First-principles data

DFT-r2SCAN predicts that TaRuCu3Pt in Cm (Cm order with 42% unlike pairs) has a near-Fermi-level density of states (DOS, window half-width ≈ 0.4 eV) of 0.670 states/eV per atom and a ΔE relative to the R3m configuration of 0.544 meV/atom.
DFT-HSE06 gives PbPd<sub>6</sub>Bi in Cmmm, orthorhombic (P4/mmm order) a theoretical band gap of 0.00 eV.
DFT-PBEsol predicts that NdZnIn<sub>3</sub> in I4mm, tetragonal has a density ρ of 7.694 g cm⁻³, an average distance from each atom to its closest neighbor of 2.774 Å, an a-axis length of 4.528 Å, a unit-cell parameter c of 11.67 Å and an average of the 5 shortest interatomic distances from the Zn site of 2.664 Å.
DFT-r2SCAN gives ZnSc<sub>2</sub>GeN<sub>4</sub> in I-42m, tetragonal (on the lattice of ZnIn2GeN4) a theoretical min. direct gap of 3.021 eV.
PET-OMat-S (machine-learned potential) predicts that ZnAl<sub>2</sub>SnN<sub>4</sub> in Pm, monoclinic (Pm order with 62% unlike pairs) has an atomic volume of 12.2 Å³/atom.
DFT-r2SCAN predicts that La<sub>4</sub>As<sub>2</sub>SbBi in P2/m, monoclinic has a near-Fermi-level density of states (DOS, window half-width ≈ 0.2 eV) of 0.076 states/eV per atom.
HSEsol gives ZrCo<sub>5</sub> in F-43m, cubic (remark: doubtful) an atomic volume of 12.7 Å³/atom.
DFT-PBEsol predicts that Sc<sub>3</sub>Y<sub>2</sub>Ga<sub>2</sub>N<sub>7</sub> in R3m, rhombohedral (at 12 GPa) has an atomic volume of 10.9 Å³/atom.